When tetragonal VCd₂Ge [P4/mmm] is calculated with DFT (PBEsol), the mass per unit volume is 8.270 g/cm^3, the average nearest-neighbor distance is 2.784 angstrom, the unit-cell parameter a is 3.937 angstrom, the lattice constant c is 4.513 angstrom and the average Cd-site bond length (12 nearest neighbors) is 2.924 angstrom.